* KSn2Sb2 [R-3m]: r2SCAN+rVV10 ρ_calc 5.21 g/cm³, E_compound − E_competing phases 23 meV atom⁻¹, cohesive energy of the solid 2.95 eV/atom, density of states at the Fermi energy 0.44 per eV per atom
* Mo₃HgTe₆ [R3m, no. 160]: r2SCAN+rVV10 ρ_calc 7.93 g/cm³, E_compound − E_competing phases 11 meV atom⁻¹, cohesive energy of the solid 3.61 eV/atom
* Zr₉Sc₄S₂₄ [Cm, no. 8]: r2SCAN+rVV10 net spin moment 0.0 μ_B/atom
* L12 SnPt₃ [Pm3̄m, no. 221], (111) surface plane: PET-MAD, on structures that it relaxed and DFT didn't (remark: on (111), nearest to Pt) MLIP activation barrier E_a for dissociation of adsorbed H₂S at MLIP-optimized geometries 0.08 eV, transition-state energy E_TS for dissociative adsorption of H₂S (ML force field for both relaxation and energies) -0.67 eV, MLIP energy of adjacent coadsorbed H₂S fragments (MLIP-relaxed structures) -0.89 eV
* AgPtW [I4mm, no. 107]: r2SCAN volume 16 Å3/atom
* H₂BPO₅ [P1, no. 1]: r2SCAN+D4 bulk modulus K 35 GPa
* Ga₂PtCs [R3̄m, no. 166], (0001) surface plane: r2SCAN surface energy γ 0.3 J/m^2
* GaCa₄NaAs₂Te₃ [P2₁/c, no. 14], (001) surface plane: r2SCAN+rVV10 surface energy γ 0.5 J/m^2
* Ni₄La [R3̄m, no. 166]: PBEsol (remark: the magnetic order is undecided) maximum magnetic moment on an individual atom 0.32 Bohr magnetons, magnetization 0.13 T, absolute spin polarisation at the Fermi level 28 %, magnetic energy difference ΔE = E_other − E_FM (lowest-energy other order) 0.0 meV per magnetic atom
* Si₁₂C₁₁ [C222, no. 21]: HSE06 theoretical E_g^dir 2.37 eV
* SrSi₄O₉ [P6̄c2, no. 188], (101̄1) surface plane: r2SCAN (remark: perhaps lowered by a distortion) surface energy γ 1.4 J/m^2
* Ti₂SbN [Cmcm, no. 63]: r2SCAN volume 17 Å3/atom
* IrSiP [Pmn2₁, no. 31]: QSGW with the vertex quasiparticle band gap from QSGW including vertex corrections 0.14 eV, smallest direct gap in vertex-corrected quasiparticle self-consistent GW 0.73 eV
* Zr₃₀In₅BBi₁₈ [P3̄1m, no. 162]: r2SCAN theoretical energy band gap 0.0 eV
* Sn₆Fe₆Zr [P6/mmm, no. 191]: r2SCAN volume 17 Å3/atom
* Ba2Sb7I [P213], (110) surface: r2SCAN ionization potential 4.1 eV
* AlCdMgAgTe₄ [I4̄, no. 82]: HSE06+D3 theoretical E_g^dir 2.21 eV, theoretical E_gap with SO coupling 1.95 eV, ρ_calc 5.25 g/cm³, E_compound − E_competing phases 26 meV atom⁻¹
* Fe₄N₃ [I4/mmm, no. 139]: r2SCAN volume 9 Å3/atom
* rocksalt PbTe [Fm3̄m, no. 225]: HSE06 theoretical energy band gap 1.1 eV [observed: band gap 0.32 eV (direct)]
* ordered W₀.₇₅Mo₀.₂₅ [Fm3̄m, no. 225], (110) surface plane: the study of adsorption in HSE06 (starting from r2SCAN's structures) H adsorption energy (HSE06) -0.87 eV
* Th₂LaON₃ [R3̄m, no. 166]: r2SCAN+rVV10 net spin moment 0.0 μ_B/atom
* BaNiIr [Imma]: r2SCAN formation energy 0.0 eV/atom
* Ta₅₅Sb₈Se₁₀ [C2, no. 5]: r2SCAN formation energy -0.2 eV/atom
* Ni₇Sr₁₄O₂₇ [P321, no. 150]: r2SCAN (remark: the magnetic order is undecided) net spin moment 0.0 μ_B/atom